Relaxed structures from a DFT study of Ga on Si's site at the Si core of the Frank partial of vacancy type in SiC (P63mc)

They can include metastable forms and reference structures, such as a clean host or a free molecule. Learned potentials proposed many of the starting structures, and made any amorphous part.

The defect in the dipole's cell (C360GaSi359, charge -1), relaxed in r2SCAN:
720
Lattice="15.9459 -19.0004 0.0069 16.0182 19.0004 0.1043 0 0 12.3107" pbc="T T T"
Si 19.473 -8.435 0.048
C 14.196 -6.487 0.049
C 21.251 -9 0.052
C 19.48 -6.548 0.07
Si 15.983 -5.929 0.067
Si 21.236 -5.866 0.074
C 16.032 -4.059 0.103
C 21.251 -4.002 0.092
C 10.71 -3.706 0.066
Si 17.797 -3.436 0.107
Si 12.551 -3.335 0.102
C 17.875 -1.564 0.145
Si 21.354 -0.909 0.14
C 8.988 2.862 0.119
C 19.485 3.425 0.146
Si 21.245 3.992 0.14
Si 16.033 4.056 0.15
C 10.688 5.602 0.116
Si 7.116 5.744 0.066
C 16.009 5.93 0.121
C 21.272 5.857 0.101
Si 12.458 6.373 0.118
Si 17.771 6.571 0.114
C 7.126 7.651 0.065
C 12.468 8.251 0.097
C 17.767 8.464 0.09
Si 10.659 8.68 0.087
Si 15.991 9.078 0.091
C 10.662 10.56 0.066
C 12.693 -1.51 0.184
Si 10.982 -0.87 0.234
Si 16.136 -0.934 0.157
C 16.124 0.931 0.188
Si 14.39 1.55 0.205
Si 19.52 1.552 0.198
C 14.293 3.41 0.16
Si 10.734 3.744 0.153
C 11.043 0.918 0.292
C 21.228 0.915 0.255
Si 9.223 1.023 0.397
Si 6.353 0.231 1.223
C 4.492 -0.357 1.345
C 25.328 0.375 1.269
C 7.999 -3.315 1.406
C 2.627 -2.901 1.445
Si 4.455 -2.305 1.418
Si 0.785 0.323 1.427
C 16.781 -16.753 1.471
C 18.616 -14.201 1.52
C 13.232 -14.036 1.503
Si 15.028 -13.489 1.514
Si 20.404 -13.52 1.548
C 15.042 -11.569 1.543
C 9.73 -11.094 1.52
Si 13.285 -10.821 1.537
C 7.944 -8.383 1.502
Si 11.513 -8.145 1.539
C 6.165 -5.672 1.477
Si 7.97 -5.222 1.462
Si 24.243 -1.098 1.532
C 30.895 -0.307 1.541
Si 27.188 0.511 1.476
C 6.348 2.285 1.479
Si 2.66 2.877 1.47
C 20.4 -11.59 1.574
Si 18.606 -10.997 1.562
C 18.597 -9.097 1.581
C 13.266 -8.927 1.555
C 23.924 -8.752 1.601
Si 16.829 -8.456 1.577
Si 22.117 -8.308 1.596
C 16.845 -6.567 1.603
C 22.116 -6.443 1.61
C 11.52 -6.262 1.556
Si 18.611 -5.936 1.613
Si 13.34 -5.831 1.591
Si 23.864 -5.714 1.602
C 18.648 -4.064 1.64
C 13.399 -3.982 1.637
C 23.84 -3.9 1.6
Si 15.185 -3.417 1.647
Si 20.401 -3.401 1.64
Si 9.818 -3.01 1.609
Si 25.491 -2.981 1.596
C 29.111 -2.936 1.57
C 27.363 2.517 1.571
Si 29.178 3.023 1.581
Si 8.037 3.306 1.632
Si 23.871 3.8 1.594
C 8.028 5.216 1.618
C 23.927 5.658 1.589
Si 25.749 6.003 1.607
Si 9.776 6.095 1.646
Si 20.417 6.508 1.642
C 9.796 7.978 1.628
Si 7.981 8.372 1.606
C 15.123 8.422 1.634
C 20.417 8.393 1.622
Si 23.993 8.724 1.61
Si 13.329 8.94 1.631
Si 18.655 9.077 1.625
C 13.319 10.839 1.609
C 18.641 10.977 1.607
Si 11.509 11.298 1.602
Si 22.202 11.417 1.603
Si 16.857 11.633 1.605
C 11.496 13.211 1.59
C 16.841 13.556 1.584
Si 13.215 14.089 1.583
Si 18.637 14.174 1.577
Si 14.97 16.755 1.557
C 15.279 -1.553 1.694
C 20.495 -1.542 1.679
Si 13.553 -0.915 1.721
Si 18.738 -0.934 1.688
C 18.696 0.93 1.742
Si 16.962 1.562 1.727
C 11.679 3.32 1.704
C 16.895 3.439 1.692
C 22.081 3.369 1.673
Si 13.411 3.989 1.695
Si 18.644 4.054 1.685
C 13.371 5.84 1.662
C 18.64 5.933 1.656
Si 15.126 6.536 1.657
C 9.951 -1.179 1.802
C 13.568 0.927 1.754
Si 11.829 1.506 1.806
Si 22.176 1.506 1.784
C 8.765 -0.069 2.045
C 7.282 -0.558 2.61
Si 7.18 -2.509 2.9
Si 3.563 0.305 2.918
Ga 24.512 1.245 2.853
C 14.039 -16.693 3.009
Si 15.868 -16.1 3.016
C 15.912 -14.173 3.049
Si 12.381 -13.294 3.046
Si 8.847 -7.847 3.041
C 8.833 -5.946 3.019
Si 5.312 -4.946 3.008
C 5.345 -3.002 2.968
C 1.718 -0.325 2.956
C 3.585 2.237 3
Si 5.402 2.907 3.027
Si 17.71 -13.557 3.063
C 17.716 -11.637 3.094
C 12.386 -11.378 3.072
Si 15.941 -10.969 3.088
Si 21.263 -10.887 3.122
Si 10.637 -10.567 3.062
C 15.935 -9.073 3.109
C 21.251 -9 3.13
C 10.6 -8.673 3.072
Si 14.178 -8.365 3.101
Si 19.473 -8.435 3.126
Si 24.798 -8.043 3.141
C 14.197 -6.486 3.127
C 19.481 -6.548 3.148
C 24.8 -6.176 3.14
Si 15.983 -5.929 3.145
Si 10.662 -5.57 3.095
Si 26.521 -5.268 3.136
C 10.71 -3.706 3.144
Si 22.997 -3.312 3.139
C 26.495 -3.346 3.131
Si 28.156 -2.332 3.105
C 23.17 -1.421 3.118
C 28.065 -0.277 3.052
Si 29.955 0.352 3.079
C 24.691 3.175 3.118
Si 26.526 3.325 3.119
C 5.381 4.87 3.08
C 26.607 5.259 3.14
Si 7.116 5.744 3.144
Si 23.075 6.331 3.144
C 7.126 7.651 3.142
C 23.075 8.21 3.148
C 10.663 10.559 3.144
C 21.303 10.85 3.144
C 15.973 10.981 3.147
Si 14.173 11.552 3.143
Si 19.538 11.587 3.142
C 14.146 13.493 3.125
C 19.528 13.508 3.12
Si 15.927 14.188 3.12
C 15.903 16.116 3.099
Si 17.725 16.751 3.086
Si 21.237 -5.865 3.151
C 16.033 -4.059 3.18
C 21.255 -4 3.17
Si 17.798 -3.436 3.185
Si 12.55 -3.335 3.18
C 17.876 -1.564 3.222
Si 16.137 -0.934 3.234
Si 21.379 -0.904 3.219
C 8.988 2.862 3.197
C 14.294 3.409 3.238
C 19.494 3.423 3.228
Si 10.734 3.744 3.231
Si 21.254 3.984 3.213
Si 16.034 4.056 3.227
C 10.688 5.602 3.193
C 16.01 5.93 3.199
C 21.276 5.852 3.184
Si 12.458 6.373 3.196
Si 17.772 6.57 3.191
C 12.468 8.251 3.174
C 17.768 8.464 3.168
Si 10.659 8.68 3.164
Si 21.321 8.957 3.157
Si 15.991 9.078 3.168
C 12.693 -1.51 3.261
Si 10.982 -0.87 3.312
C 16.126 0.93 3.266
C 21.306 0.926 3.347
Si 14.392 1.55 3.282
Si 19.563 1.552 3.283
C 11.043 0.918 3.37
Si 9.223 1.023 3.475
Si 6.353 0.231 4.301
C 4.491 -0.357 4.423
C 16.781 -16.753 4.549
Si 7.97 -5.222 4.54
C 7.998 -3.315 4.484
C 2.627 -2.901 4.523
Si 4.455 -2.305 4.496
Si 0.786 0.323 4.505
C 25.322 0.4 4.542
Si 2.661 2.877 4.548
C 18.616 -14.201 4.598
C 13.233 -14.035 4.581
Si 15.029 -13.488 4.592
Si 20.404 -13.52 4.626
C 15.042 -11.569 4.621
C 9.731 -11.092 4.598
Si 18.606 -10.997 4.64
Si 13.285 -10.82 4.615
C 13.266 -8.927 4.633
C 7.945 -8.382 4.58
Si 11.513 -8.145 4.617
C 11.52 -6.262 4.634
C 6.165 -5.672 4.554
C 29.111 -2.936 4.649
Si 24.247 -1.105 4.636
C 30.895 -0.307 4.621
Si 27.194 0.513 4.589
C 6.348 2.285 4.557
C 27.365 2.52 4.648
Si 14.97 16.755 4.635
C 20.4 -11.59 4.652
C 18.598 -9.097 4.659
C 23.924 -8.752 4.679
Si 16.83 -8.456 4.655
Si 22.117 -8.308 4.673
C 16.845 -6.567 4.681
C 22.116 -6.443 4.687
Si 18.612 -5.935 4.69
Si 13.34 -5.831 4.669
Si 23.864 -5.716 4.679
C 18.649 -4.063 4.717
C 13.399 -3.982 4.714
C 23.841 -3.902 4.679
Si 15.185 -3.417 4.724
Si 20.402 -3.4 4.716
Si 9.817 -3.01 4.686
Si 25.493 -2.986 4.672
Si 29.18 3.025 4.656
Si 8.037 3.306 4.709
Si 23.88 3.812 4.661
C 8.028 5.216 4.696
C 23.928 5.664 4.681
C 13.371 5.84 4.739
C 18.641 5.932 4.733
Si 25.752 6.007 4.682
Si 9.776 6.095 4.724
Si 15.126 6.536 4.734
Si 20.417 6.508 4.719
C 9.796 7.978 4.706
Si 7.981 8.372 4.684
C 15.123 8.422 4.711
C 20.417 8.393 4.7
Si 23.993 8.725 4.689
Si 13.329 8.94 4.708
Si 18.655 9.077 4.703
C 13.319 10.839 4.686
C 18.641 10.977 4.684
Si 11.509 11.298 4.681
Si 22.202 11.417 4.68
Si 16.857 11.633 4.682
C 11.495 13.21 4.669
C 16.841 13.556 4.662
Si 13.215 14.089 4.661
Si 18.637 14.174 4.655
C 15.279 -1.553 4.771
C 20.498 -1.54 4.752
Si 13.553 -0.915 4.798
Si 18.74 -0.934 4.763
C 13.568 0.926 4.83
C 18.705 0.93 4.814
Si 16.967 1.562 4.8
C 11.679 3.32 4.781
C 16.897 3.439 4.769
C 22.094 3.364 4.765
Si 13.411 3.989 4.772
Si 18.646 4.054 4.762
C 9.951 -1.179 4.88
Si 11.829 1.506 4.883
Si 22.191 1.515 4.942
C 8.764 -0.069 5.122
C 7.282 -0.558 5.688
Si 24.5 1.267 5.933
C 5.345 -3.002 6.045
Si 7.18 -2.509 5.978
C 1.718 -0.325 6.034
Si 3.564 0.305 5.996
C 14.041 -16.692 6.087
Si 15.869 -16.099 6.094
C 15.913 -14.172 6.127
Si 17.71 -13.557 6.141
Si 12.379 -13.297 6.123
C 12.384 -11.381 6.149
Si 10.636 -10.567 6.139
C 10.6 -8.674 6.15
Si 8.847 -7.847 6.119
C 8.833 -5.946 6.097
Si 5.312 -4.946 6.086
C 28.084 -0.273 6.14
C 3.585 2.237 6.078
Si 5.402 2.907 6.104
C 17.716 -11.637 6.172
Si 15.941 -10.969 6.165
Si 21.263 -10.887 6.2
C 15.935 -9.073 6.187
C 21.251 -9 6.208
Si 14.178 -8.365 6.179
Si 19.473 -8.435 6.204
Si 24.798 -8.043 6.22
C 14.197 -6.486 6.205
C 19.481 -6.548 6.226
C 24.8 -6.174 6.218
Si 15.983 -5.929 6.223
Si 21.236 -5.866 6.229
Si 10.662 -5.57 6.173
Si 26.521 -5.266 6.215
C 21.253 -4.002 6.248
C 10.71 -3.706 6.222
Si 22.994 -3.317 6.217
C 26.495 -3.34 6.21
Si 28.161 -2.331 6.185
C 23.158 -1.428 6.196
Si 29.963 0.353 6.162
C 24.697 3.096 6.184
Si 26.541 3.323 6.193
C 5.382 4.87 6.157
C 26.601 5.251 6.217
Si 7.116 5.744 6.222
Si 23.073 6.336 6.223
C 7.126 7.651 6.22
C 23.074 8.212 6.228
C 17.767 8.464 6.246
Si 10.659 8.68 6.242
Si 21.32 8.958 6.235
Si 15.991 9.078 6.246
C 10.663 10.56 6.222
C 21.303 10.85 6.222
C 15.973 10.981 6.225
Si 14.173 11.552 6.221
Si 19.538 11.588 6.219
C 14.147 13.492 6.203
C 19.528 13.508 6.198
Si 15.927 14.188 6.198
C 15.903 16.116 6.177
Si 17.726 16.751 6.164
C 16.032 -4.059 6.257
Si 17.798 -3.436 6.261
Si 12.55 -3.335 6.257
C 17.876 -1.564 6.297
C 12.692 -1.51 6.339
Si 16.137 -0.934 6.31
Si 21.366 -0.912 6.299
C 16.127 0.93 6.339
C 8.988 2.862 6.274
C 14.294 3.409 6.315
C 19.493 3.423 6.307
Si 10.733 3.744 6.308
Si 21.252 3.989 6.296
Si 16.034 4.056 6.304
C 10.688 5.602 6.271
C 16.01 5.93 6.276
C 21.275 5.854 6.262
Si 12.457 6.374 6.273
Si 17.771 6.571 6.268
C 12.468 8.251 6.252
Si 10.982 -0.87 6.389
C 11.042 0.918 6.447
C 21.281 0.918 6.44
Si 14.392 1.55 6.357
Si 19.547 1.551 6.365
Si 9.223 1.023 6.552
Si 6.354 0.231 7.378
C 4.492 -0.357 7.5
C 25.258 0.466 7.541
C 16.782 -16.753 7.627
C 6.165 -5.672 7.632
Si 7.97 -5.222 7.618
C 7.999 -3.315 7.561
C 2.628 -2.901 7.6
Si 4.456 -2.305 7.573
Si 0.788 0.323 7.584
Si 27.184 0.529 7.649
C 6.348 2.285 7.634
Si 2.661 2.877 7.625
C 18.616 -14.201 7.676
C 13.232 -14.036 7.659
Si 15.029 -13.488 7.67
Si 20.404 -13.52 7.703
C 15.041 -11.569 7.699
C 20.4 -11.59 7.73
C 9.73 -11.095 7.675
Si 18.606 -10.997 7.717
Si 13.284 -10.822 7.693
C 18.597 -9.097 7.736
C 13.265 -8.928 7.711
Si 16.829 -8.457 7.732
C 7.945 -8.382 7.658
Si 11.513 -8.145 7.695
C 11.52 -6.263 7.712
Si 13.34 -5.831 7.746
C 29.112 -2.936 7.728
Si 24.228 -1.097 7.705
C 30.899 -0.307 7.7
C 27.365 2.522 7.726
Si 29.184 3.025 7.735
Si 23.879 3.799 7.739
C 23.931 5.65 7.75
C 11.495 13.212 7.748
C 16.841 13.555 7.74
Si 13.216 14.088 7.739
Si 18.638 14.174 7.732
Si 14.972 16.755 7.714
C 23.924 -8.751 7.757
Si 22.118 -8.307 7.751
C 16.844 -6.567 7.758
C 22.118 -6.44 7.765
Si 18.611 -5.936 7.768
Si 23.866 -5.711 7.758
C 18.647 -4.064 7.795
C 13.399 -3.982 7.792
C 23.845 -3.894 7.757
Si 15.184 -3.417 7.802
Si 20.399 -3.404 7.794
Si 9.818 -3.01 7.764
Si 25.496 -2.973 7.75
C 15.278 -1.553 7.847
C 20.491 -1.544 7.831
Si 18.734 -0.936 7.841
Si 8.037 3.306 7.787
C 16.894 3.439 7.846
C 22.091 3.362 7.842
Si 13.41 3.989 7.849
Si 18.642 4.055 7.84
C 8.028 5.216 7.773
C 13.371 5.84 7.816
C 18.639 5.933 7.811
Si 25.752 6.003 7.76
Si 9.776 6.095 7.801
Si 15.125 6.536 7.811
Si 20.415 6.508 7.797
C 9.796 7.978 7.784
Si 7.981 8.372 7.761
C 15.122 8.422 7.789
C 20.416 8.393 7.777
Si 23.993 8.726 7.767
Si 13.328 8.941 7.786
Si 18.655 9.078 7.78
C 13.318 10.84 7.764
C 18.641 10.977 7.762
Si 11.509 11.298 7.759
Si 22.202 11.417 7.758
Si 16.857 11.633 7.76
Si 13.552 -0.915 7.875
C 13.567 0.926 7.906
C 18.693 0.928 7.892
Si 16.959 1.562 7.878
C 11.679 3.32 7.859
C 9.951 -1.179 7.957
Si 11.828 1.506 7.96
Si 22.167 1.514 8.025
C 8.765 -0.069 8.2
C 7.282 -0.558 8.765
Si 24.476 1.278 9.019
C 5.345 -3.002 9.123
Si 7.18 -2.509 9.055
C 1.722 -0.325 9.111
Si 3.565 0.305 9.073
C 14.04 -16.692 9.165
Si 15.87 -16.099 9.172
C 15.912 -14.172 9.204
Si 17.71 -13.557 9.218
Si 12.379 -13.298 9.203
C 17.716 -11.637 9.249
C 12.383 -11.382 9.227
Si 15.941 -10.969 9.243
Si 10.635 -10.569 9.218
C 10.6 -8.675 9.227
Si 8.847 -7.847 9.197
C 8.833 -5.946 9.175
Si 5.312 -4.946 9.163
C 28.061 -0.271 9.208
Si 29.959 0.354 9.235
C 3.585 2.237 9.156
Si 5.402 2.907 9.182
C 5.382 4.87 9.235
Si 17.727 16.751 9.241
Si 21.263 -10.886 9.277
C 15.935 -9.074 9.264
C 21.251 -8.999 9.285
Si 14.178 -8.365 9.257
Si 19.473 -8.435 9.281
Si 24.798 -8.042 9.297
C 14.196 -6.487 9.283
C 19.481 -6.548 9.304
C 24.8 -6.173 9.296
Si 15.982 -5.929 9.3
Si 21.237 -5.865 9.307
Si 10.662 -5.57 9.251
Si 26.52 -5.266 9.293
C 16.031 -4.059 9.335
C 21.253 -4.002 9.325
C 10.71 -3.706 9.3
Si 17.796 -3.437 9.339
Si 12.551 -3.335 9.335
Si 22.993 -3.314 9.295
C 26.493 -3.338 9.288
Si 28.157 -2.332 9.261
C 23.153 -1.421 9.272
C 24.695 3.099 9.261
Si 26.54 3.324 9.275
C 26.6 5.25 9.295
C 10.688 5.602 9.348
Si 7.116 5.744 9.299
C 21.274 5.853 9.338
Si 23.074 6.328 9.3
Si 17.77 6.572 9.346
C 7.126 7.651 9.298
C 23.075 8.206 9.304
C 12.468 8.251 9.329
C 17.767 8.465 9.323
Si 10.659 8.68 9.32
Si 21.321 8.957 9.312
Si 15.991 9.078 9.323
C 10.662 10.56 9.299
C 21.304 10.849 9.299
C 15.973 10.981 9.303
Si 14.173 11.552 9.299
Si 19.538 11.587 9.297
C 14.147 13.492 9.28
C 19.528 13.508 9.276
Si 15.928 14.188 9.275
C 15.905 16.116 9.254
C 17.872 -1.565 9.375
C 12.693 -1.51 9.417
Si 16.134 -0.934 9.388
Si 21.357 -0.912 9.377
C 16.119 0.93 9.416
Si 14.387 1.55 9.434
Si 19.532 1.551 9.442
C 8.988 2.862 9.352
C 14.292 3.41 9.392
C 19.489 3.423 9.383
Si 10.734 3.744 9.386
Si 21.249 3.989 9.376
Si 16.031 4.057 9.381
C 16.008 5.93 9.354
Si 12.458 6.373 9.351
Si 10.982 -0.87 9.467
C 11.044 0.918 9.525
C 21.261 0.916 9.515
Si 9.223 1.023 9.63
Si 6.354 0.231 10.456
C 7.999 -3.315 10.639
C 4.492 -0.357 10.579
C 25.245 0.471 10.597
C 16.782 -16.753 10.704
C 13.231 -14.037 10.736
Si 15.028 -13.489 10.748
C 7.945 -8.383 10.735
C 6.165 -5.672 10.71
Si 7.97 -5.222 10.695
C 2.628 -2.901 10.678
Si 4.456 -2.305 10.651
Si 0.789 0.323 10.659
Si 27.177 0.529 10.726
C 6.348 2.285 10.712
Si 2.661 2.877 10.703
C 18.616 -14.201 10.753
Si 20.404 -13.52 10.781
C 15.041 -11.569 10.776
C 20.4 -11.59 10.807
C 9.729 -11.096 10.753
Si 18.606 -10.997 10.795
Si 13.284 -10.822 10.771
C 18.597 -9.097 10.814
C 13.265 -8.929 10.788
C 23.924 -8.751 10.835
Si 16.829 -8.457 10.81
Si 22.118 -8.307 10.829
Si 11.513 -8.146 10.772
C 16.844 -6.568 10.836
C 22.117 -6.44 10.843
C 11.52 -6.263 10.79
Si 18.61 -5.937 10.845
Si 13.34 -5.831 10.824
Si 23.866 -5.71 10.836
C 23.844 -3.892 10.834
Si 9.818 -3.01 10.842
Si 25.494 -2.969 10.83
C 29.112 -2.936 10.803
Si 24.224 -1.092 10.783
C 30.901 -0.307 10.772
C 27.363 2.521 10.803
Si 29.182 3.024 10.814
Si 23.876 3.793 10.825
C 23.93 5.646 10.828
Si 25.75 6.001 10.84
Si 7.981 8.372 10.839
Si 23.992 8.725 10.844
C 13.318 10.84 10.842
C 18.641 10.977 10.84
Si 11.509 11.299 10.836
Si 22.202 11.417 10.836
Si 16.857 11.633 10.838
C 11.495 13.212 10.824
C 16.841 13.555 10.817
Si 13.216 14.089 10.816
Si 18.638 14.174 10.81
Si 14.972 16.755 10.79
C 18.646 -4.065 10.872
C 13.399 -3.981 10.869
Si 15.185 -3.417 10.88
Si 20.397 -3.404 10.872
C 15.279 -1.553 10.927
C 20.486 -1.547 10.907
Si 18.73 -0.935 10.918
Si 8.037 3.306 10.865
C 11.679 3.32 10.937
C 16.891 3.44 10.923
C 22.088 3.359 10.917
Si 13.41 3.989 10.927
Si 18.639 4.057 10.917
C 8.028 5.216 10.851
C 13.371 5.84 10.894
C 18.638 5.934 10.887
Si 9.776 6.095 10.879
Si 15.126 6.536 10.889
Si 20.414 6.51 10.874
C 9.796 7.978 10.861
C 15.122 8.422 10.867
C 20.415 8.394 10.854
Si 13.329 8.941 10.864
Si 18.654 9.078 10.858
C 9.951 -1.179 11.035
Si 13.553 -0.915 10.954
C 13.568 0.927 10.986
C 18.676 0.928 10.965
Si 11.829 1.506 11.039
Si 16.95 1.562 10.953
Si 22.156 1.507 11.092
C 8.765 -0.069 11.278
C 7.282 -0.558 11.843
Si 7.18 -2.509 12.133
Si 24.469 1.259 12.125
C 14.041 -16.692 12.242
Si 15.869 -16.099 12.249
Si 5.312 -4.946 12.241
C 5.345 -3.002 12.201
C 1.719 -0.325 12.189
Si 3.564 0.305 12.151
C 3.585 2.237 12.233
C 15.913 -14.172 12.281
Si 17.71 -13.557 12.296
Si 12.377 -13.299 12.281
C 17.716 -11.637 12.326
C 12.383 -11.382 12.305
Si 15.941 -10.969 12.321
Si 10.635 -10.568 12.295
C 15.935 -9.073 12.342
C 10.6 -8.674 12.304
Si 14.178 -8.365 12.334
Si 8.847 -7.847 12.274
C 8.833 -5.947 12.252
Si 10.662 -5.57 12.328
Si 28.16 -2.329 12.337
C 23.148 -1.424 12.348
C 28.087 -0.272 12.274
Si 29.963 0.353 12.306
Si 5.402 2.907 12.26
C 24.693 3.09 12.344
C 5.382 4.87 12.313
C 15.903 16.116 12.332
Si 17.726 16.751 12.319
Si 21.263 -10.887 12.354
Si 24.798 -8.042 12.374
C 24.8 -6.173 12.373
Si 26.52 -5.264 12.37
Si 22.99 -3.314 12.373
C 26.494 -3.339 12.364
Si 26.535 3.318 12.356
C 26.598 5.248 12.374
Si 23.072 6.332 12.376
C 23.074 8.21 12.38
Si 21.32 8.957 12.389
C 21.303 10.85 12.377
C 15.973 10.981 12.38
Si 14.173 11.552 12.377
Si 19.538 11.587 12.375
C 14.147 13.493 12.358
C 19.528 13.508 12.353
Si 15.927 14.188 12.353
